{"compound": "B-vanadia", "space_group": "C2/c, no. 15", "method": "GW (G0W0@r2SCAN)", "calculated VBM–CBM gap [eV]": 2.4, "measured": "V2O5 (Pmmn): band gap 2.3 eV"}
{"compound": "Ni2Pd5", "space_group": "C2/m", "method": "r2SCAN", "density of states within about 0.2 eV of the Fermi energy [states/eV per atom]": 1.180, "electron spin polarization in an energy window around EF [%]": -73.17, "largest local magnetic moment (spin contribution) [μ_B]": 1.061}
{"compound": "MgC2", "space_group": "P42/mnm", "system": "+0.75% biaxial strain in the (110) plane", "method": "HSE06", "calculated VBM–CBM gap [eV]": 3.8}
{"compound": "AgY", "space_group": "Cmcm, no. 63", "method": "SCAN+rVV10", "calculated VBM–CBM gap [eV]": 0.0, "measured": "AgY (B2 (CsCl type), Pm-3m): band gap 0 eV (a metal, no gap)"}
{"compound": "Fe3MnHf4", "space_group": "P4/mmm, no. 123", "method": "PET-OMat-S (machine-learned potential)", "elastic stiffness constant C44 [GPa]": 59.27, "polycrystalline Poisson's ratio ν (Hill average)": 0.296, "vL (polycrystal) [km/s]": 4.639, "speed of sound (shear waves, polycrystal) [km/s]": 2.495, "Debye temperature from elastic constants [K]": 333.1}
{"compound": "xenon (Xe)", "space_group": "Fm-3m, no. 225", "method": "PET-OMat-S+D3(BJ) (machine-learned potential)", "E − E_bcc [meV per atom]": -7.06}
{"compound": "Y4BSeS2", "space_group": "Imma, no. 74", "system": "Imma site ordering, fraction of unlike pairs = 62%", "method": "BLYP", "remark": "doubtful: it includes the strain energy of another functional's geometry", "energy relative to the Cmmm ordering [meV per atom]": 112.8}
{"compound": "Sr2SI2", "space_group": "R-3m", "method": "LDA (VWN)", "CBM effective mass [m_e]": 0.79}